the reaction HfH(cyclo[CCHCHCHCH])(Cp)* → HfH(Cp)* + cyclo[CCHCHCHCH]* on Hf/N-terminated HfN(100)
functional: harmonic transition-state theory on rev-vdW-DF2
remark: this method missed its lab check on barriers; the saddle has no imaginary mode on a rigid slab
log10 of the forward rate constant in s⁻¹ (200 °C): -2.7
log10 of the forward rate constant in s⁻¹ (300 °C): 0.1
log10 of the forward rate constant in s⁻¹ (400 °C): 2.1
log10 of the backward rate constant in s⁻¹ (300 °C, per site at unit coverages): 8.1

reaction Ru(C6H6)(chd)* → Ru(cyclo[CH2CHCHCHCHCH])(C6H6)* + H* on Al-terminated RuAl(100) precovered with 1.2 chd per nm², 1.61 nm² cell, chd: 1,3-cyclohexadiene
functional: harmonic transition-state theory on r2SCAN+rVV10//rev-vdW-DF2
remark: the same calculation in rev-vdW-DF2 missed its lab check on clean surfaces' barriers; may be too fast, as any rise to the separated fragments isn't counted
log10 of the forward rate constant in s⁻¹ (200 °C): -3.2
log10 of the forward rate constant in s⁻¹ (300 °C): -0.5
log10 of the forward rate constant in s⁻¹ (400 °C): 1.4
log10 of the reaction probability per collision from the gas (300 °C, if the layer doesn't block it): -10.8

the reaction Ir(cyclo[CCH2CH2CHCHCH2CH2CH])(MeCp)* → Ir(MeCp)* + cyclo[CCH2CH2CHCHCH2CH2CH]* on Ir(111) precovered with 3.7 N per nm², 1.61 nm² cell
functional: harmonic transition-state theory on RPBE//rev-vdW-DF2
remark: an adsorbate's ring lies on the surface, and has nearly left its metal; DFT didn't follow the whole path
log10 of the forward rate constant in s⁻¹ (200 °C): -4.7
log10 of the forward rate constant in s⁻¹ (300 °C): -1.5
log10 of the forward rate constant in s⁻¹ (400 °C): 0.8

O2* dissociation to 2 O* on Rh(211) pre-covered with 7.5 O atoms/nm², supercell area of 1.07 nm²
functional: harmonic transition-state theory on optB88-vdW//rev-vdW-DF2
remark: the same calculation in rev-vdW-DF2 missed its lab check on clean surfaces' barriers; an adsorbed state may be short-lived; the layer rearranges into a higher form than its reference, and a lower one may exist; no saddle, as the path falls straight to the products
log10 of the forward rate constant in s⁻¹ (200 °C): 12.0
log10 of the forward rate constant in s⁻¹ (300 °C): 12.1
log10 of the forward rate constant in s⁻¹ (400 °C): 12.1

Al(CH3)Cl* splitting into AlCl* and CH3* on the (110) facet of D0₂₃-ZrAl3, Al-terminated
functional: harmonic transition-state theory on optB88-vdW//rev-vdW-DF2
remark: the same calculation in rev-vdW-DF2 missed its lab check on barriers
log10 of the forward rate constant in s⁻¹ (200 °C): 7.8
log10 of the forward rate constant in s⁻¹ (300 °C): 8.6
log10 of the forward rate constant in s⁻¹ (400 °C): 9.1
log10 of the backward rate constant in s⁻¹ (300 °C, per site at unit coverages): 11.8

the reaction RhCl(CO)2* → RhCl(CO)* + CO* on Si-terminated MnP-type RhSi(011) (axes b < a < c) precovered with 7.6 Cl per nm², 1.58 nm² cell
functional: harmonic transition-state theory on optB88-vdW//rev-vdW-DF2
remark: the same calculation in rev-vdW-DF2 missed its lab check on clean surfaces' barriers; the layer rearranges into a higher form than its reference, and a lower one may exist; an adsorbed state may be short-lived; may be too fast, as any rise to the separated fragments isn't counted
log10 of the forward rate constant in s⁻¹ (200 °C): 7.3
log10 of the forward rate constant in s⁻¹ (300 °C): 8.4
log10 of the forward rate constant in s⁻¹ (400 °C): 9.1

CH3CH2CHC* → CH3CHCHC* + H* on Al/Cu-terminated θ-CuAl2(101)
functional: harmonic transition-state theory on r2SCAN+rVV10//rev-vdW-DF2
remark: the same calculation in rev-vdW-DF2 missed its lab check on barriers
log10 of the forward rate constant in s⁻¹ (200 °C): 1.5
log10 of the forward rate constant in s⁻¹ (300 °C): 3.5
log10 of the forward rate constant in s⁻¹ (400 °C): 4.9
log10 of the backward rate constant in s⁻¹ (300 °C, per site at unit coverages): 3.8

Co(CO)3(NO)(ads) → Co(CO)2(NO)(ads) + CO(ads) on mixed-terminated (Co/Si) CoSi2(110)
functional: harmonic transition-state theory on r2SCAN+rVV10//rev-vdW-DF2
remark: the same calculation in rev-vdW-DF2 missed its lab check on barriers; a bond is so stretched that an adsorbate may be little more than its pieces; a ligand is bound by another atom than usual; the barrier may be far too high, as the path may not begin at the reactant's lowest pose; it probably has a faster way to split; the saddle is mainly another motion than the bond's breaking
log10 of the forward rate constant in s⁻¹ (200 °C): 7.3
log10 of the forward rate constant in s⁻¹ (300 °C): 8.4
log10 of the forward rate constant in s⁻¹ (400 °C): 9.1

dissociation of adsorbed CH2NCH into adsorbed CHNCH and H on Pt(111)
functional: harmonic transition-state theory on optB88-vdW//rev-vdW-DF2
remark: the same calculation in rev-vdW-DF2 missed its lab check on barriers
log10 of the forward rate constant in s⁻¹ (200 °C): 6.0
log10 of the forward rate constant in s⁻¹ (300 °C): 7.3
log10 of the forward rate constant in s⁻¹ (400 °C): 8.2
log10 of the backward rate constant in s⁻¹ (300 °C, per site at unit coverages): 7.3

iodine loss from adsorbed SiBrI (SiBrI* → SiBr* + I*) on the Si/Ti-terminated C54-TiSi2(131) slab with bulk axes a < b < c
functional: harmonic transition-state theory on RPBE//rev-vdW-DF2
remark: a bond is so stretched that an adsorbate may be little more than its pieces; the saddle has no imaginary mode on a rigid slab; further bonds break past the saddle
log10 of the forward rate constant in s⁻¹ (200 °C): 9.7
log10 of the forward rate constant in s⁻¹ (300 °C): 10.4
log10 of the forward rate constant in s⁻¹ (400 °C): 10.9

decomposition of Si2Cl6* to SiCl2SiCl3* + Cl* on the Co/Si termination of CoSi(100) in the presence of preadsorbed cobalt (20.5 atoms/nm²), supercell area of 1.17 nm²
functional: harmonic transition-state theory on optB88-vdW//rev-vdW-DF2
remark: the same calculation in rev-vdW-DF2 missed its lab check on clean surfaces' barriers; it may split as it lands; may be too fast, as any rise to the separated fragments isn't counted; further bonds break past the saddle
log10 of the forward rate constant in s⁻¹ (200 °C): 10.8
log10 of the forward rate constant in s⁻¹ (300 °C): 11.1
log10 of the forward rate constant in s⁻¹ (400 °C): 11.3

the reaction MoOCl3* → MoCl3* + O* on Mo(110) precovered with 10.7 O per nm², 1.12 nm² cell
functional: harmonic transition-state theory on RPBE//rev-vdW-DF2
remark: the layer rearranges into a higher form than its reference, and a lower one may exist; an adsorbed state may be short-lived; it may split as it lands; a ligand has nearly left the adsorbed molecule; the layer has a lower arrangement that the search missed; the barrier may be far too high, as the path may not begin at the reactant's lowest pose; only an estimate, as no saddle converged; may be too fast, as any rise to the separated fragments isn't counted
log10 of the forward rate constant in s⁻¹ (200 °C): -8.0
log10 of the forward rate constant in s⁻¹ (300 °C): -4.4
log10 of the forward rate constant in s⁻¹ (400 °C): -1.8